Calculated properties

We ran PBEsol on a neutral vacant molybdenum site (Va_Mo) in TiNb₂MoN₄ [P2/m] (supercell size: 32 atoms, reference: pure elements) and found that its formation enthalpy is 2.23 eV.

When neutral antisite molybdenum on the tungsten sublattice (Mo_W) in NbWMoSi₆ [I4mm] (supercell size: 36 atoms, reference: pure elements) is calculated with rSCAN (remark: doubtful: it includes the strain energy of another functional's geometry), the formation enthalpy is -0.45 eV.